compound  symmetry  system  method  substitution energy [eV]
SnHfS<sub>2</sub>Se<sub>2</sub>  Pm, no. 6  Ti substitutional on Hf, sublattice concentration 1/4  PET-OMAD-S+D3(BJ) (machine-learned potential)  0.79
WSSe  P3m1  Bi substituting for Se (site 1 of 4), 1 in 12  PET-OMat-S+D3(BJ) (machine-learned potential)  1.97